{"compound": "silver thioarsenate (Ag3AsS4)", "space_group": "Pmn2_1, no. 31", "method": "HSE", "computed band gap [eV]": 1.6}
{"compound": "Ca2Pt4Zn3", "space_group": "Cmce", "method": "r²SCAN", "volume [Å³ per atom]": 18}
{"compound": "La6Zn2O12", "space_group": "Cm, no. 8", "method": "HSE", "computed least direct gap [eV]": 4.31, "computed band gap with spin-orbit coupling [eV]": 4.19}
{"compound": "PtAsS", "space_group": "P2_13, no. 198", "system": "(1 0 0) surface", "method": "r²SCAN", "surface energy [J/m²]": 0.4}
{"compound": "CoRu7", "space_group": "P-6m2", "method": "r²SCAN", "bulk modulus [GPa]": 313}
{"compound": "BeAg2SiO4", "space_group": "I-4, no. 82", "method": "r²SCAN", "net moment [μB per atom]": 0.0}
{"compound": "ordered Sc4.5In1.5N", "space_group": "P-3m1, no. 164", "method": "r²SCAN+rVV10", "energy of formation [eV per atom]": -1.0}
{"compound": "Si3As4", "space_group": "P-43m, no. 215", "method": "r²SCAN+rVV10", "net moment [μB per atom]": 0.0}